Computed values

ordered InAs0.8P0.2 (Imm2) | HSE06 | electron band mass: 0.03 m_e
Ca2Tl3Al (Cm) | PBEsol | density of states N(E) averaged over approximately EF ± 0.2 eV: 0.446 states/eV per atom | Hill-averaged shear modulus GH: 16.25 GPa | Young's modulus (Voigt–Reuss–Hill average): 42.95 GPa | Poisson's ratio (Hill): 0.322 | polycrystalline longitudinal sound velocity: 2.860 km/s | S-wave velocity of the polycrystalline material: 1.466 km/s
TiScBa2O6 (Fm-3m) | r2SCAN | mass density: 5.624 g/cc | mean nearest-neighbor separation: 2.173 Å | unit-cell parameter a: 8.180 Å | average Ti-site bond length (6 nearest neighbors): 1.975 Å
AgSO4 (P-1) | PBEsol | density of states N(E) averaged over approximately EF ± 0.4 eV: 0.314 states/eV per atom
ordered Si0.5Ge0.5 (P-3m1) | PBEsol | cell volume per atom: 21.3 Å³/atom
Fr2WOCl5 (I4mm), at 2 GPa | r2SCAN | unit-cell parameter a: 6.942 Å | cell length c: 10.42 Å | mass density: 5.441 g/cc | mean nearest-neighbor separation: 2.497 Å | d_min(Fr–first shell): 3.481 Å | longest center-to-vertex distance in the Fr coordination polyhedron: 3.583 Å
MgZnSeS (P1), -1.2% biaxial strain in the (001) plane | LDA | theoretical band gap: 1.64 eV
Zn3Ge3P3SbAs2 (Cm) | PBEsol | cell volume per atom: 21.9 Å³/atom